{"compound": "Cu₂SiSSe₂", "space_group": "Cmc2₁, orthorhombic", "method": "DFT-r2SCAN", "heat of formation [eV/atom]": -0.41}
{"compound": "Pt₇MnSr₂P₃", "space_group": "F222, orthorhombic", "system": "sulfur atom occupying a phosphorus lattice site (S_P) (4-fold site), 1 in 6", "method": "DFT-r2SCAN", "N(E) within ~0.4 eV of E_F [states/eV per atom]": 0.304, "spin polarization near the Fermi level [%]": 11.82, "total spin magnetic moment of the cell [μ_B]": 9.812, "largest atomic spin magnetic moment [μ_B]": 4.378}